DFT results

| crystal | space group | system | functional | result |
|---|---|---|---|---|
| orthorhombic Au₂O₃ (010) | No. 43 | thickness t = 12.8 Å | DFT-PBEsol | valence band maximum below the vacuum level 6.60 eV |
| trigonal Ba₂CaTa₃O₉ | No. 164 | - | DFT-PBEsol | density 8.335 g/cc; avg. NN distance r_NN 2.188 Å; unit-cell parameter a 5.737 Å; c-axis lattice parameter 7.002 Å; mean separation ⟨d⟩ between barium and its 12 closest neighbors 2.875 Å; mean separation ⟨d⟩ between calcium and its 12 closest neighbors 2.844 Å |
| TiTaSiGe | Pmmn | - | PW91 | calculated VBM–CBM gap 0.00 eV |
| CoFe | Imma | (010) surface, 4.0 Å film | DFT-PBEsol | average DOS within approximately ±0.2 eV of the Fermi level 0.920 states/eV per atom; degree of spin polarisation around E_F -62.34 %; largest local magnetic moment (spin contribution) 2.729 μB |
| orthorhombic Ag₂Ti₂SiGe | No. 31 | - | DFT-r2SCAN | enthalpy of formation -0.25 eV per atom |
| ScTi2TaO8 | I-4 | - | DFT-PBE | enthalpy of formation -3.05 eV per atom |
| orthorhombic CoWMo₂Si₈ | No. 71 | - | revPBE | calculated VBM–CBM gap 0.00 eV |
| rhombohedral SrAl₂B₂O₇ | No. 155 | - | HSE06@PBE | calculated largest gap near E_F 6.429 eV; calculated energy gap between occupied and unoccupied states 6.429 eV |
| tetragonal NaTaO₃ | - | - | MACE-MPA-0+D3(BJ) (machine-learned potential) | Hill shear modulus 107.7 GPa; VRH Young's modulus 258.9 GPa; elastic stiffness constant C11 230.9 GPa; elastic stiffness constant C12 83.00 GPa; elastic stiffness constant C13 67.85 GPa; elastic stiffness constant C33 448.8 GPa |
| orthorhombic ordered Zr₀.₅Ti₀.₅Si₂ | No. 38 | - | DFT-PBEsol | average DOS within approximately ±0.4 eV of the Fermi level 0.287 states/eV per atom |
| trigonal ordered Hf₀.₅Zr₀.₅N | No. 164 | neutral Hf vacancy (site 2 of 2), supercell of 36 atoms | DFT-PBE | average DOS within approximately ±0.4 eV of the Fermi level 0.272 states/eV per atom |
| Bi₂Sb₂Se₃Te₃ | - | free-standing 2D crystal | DFT-PBEsol | unit-cell parameter a 4.166 Å; lattice constant b 7.227 Å; distance between the outermost atomic planes 7.403 Å |